Calculated properties

Zr₄CrSi₃ (I4/mcm, No. 140) by r2SCAN meta-GGA → net magnetization 0.00 μB/atom
Sr₂BN₂F (Pnma, No. 62) by r2SCAN meta-GGA → net magnetization 0.00 μB/atom
BaB2O4 (Pbcn) by r2SCAN+rVV10 → net magnetization 0.00 μB/atom
BaThO₃ (Pnma, No. 62) by DFT-LDA → net magnetization 0.00 μB/atom
CsLiZn3Se4 (R3m) by r2SCAN meta-GGA → net magnetization 0.00 μB/atom
CsPbO(CO3) (Pm) by r2SCAN meta-GGA → net magnetization 0.00 μB/atom
glaserite-type Rb₃Lu(PO₄)₂ by HSEsol → net magnetization 0.00 μB/atom
Mg2MnBN3 (P4/mmm) by r2SCAN meta-GGA → net magnetization 0.00 μB/atom
Hf₂N₂Te (C2/c, No. 15) by r2SCAN meta-GGA → net magnetization 0.00 μB/atom
Na₅Li₆Bi₄ (P-43m, No. 215) by r2SCAN meta-GGA → net magnetization 0.00 μB/atom
K₂MnO₃ (Imma, No. 74) by r2SCAN+U → net magnetization 0.00 μB/atom
Pd₂RhTe₂ (P-3m1, No. 164) by r2SCAN+rVV10 → net magnetization 0.00 μB/atom
Li₅Pd (P6₃/mmc, No. 194) by DFT (PBE) → net magnetization 0.00 μB/atom
YBiF6 (P-6) by r2SCAN meta-GGA → net magnetization 0.00 μB/atom
HfIrGe (F-43m, No. 216) by DFT (PBE) → net magnetization 0.00 μB/atom
AlRuO₄ (Pnc2, No. 30) by r2SCAN meta-GGA → net magnetization 0.00 μB/atom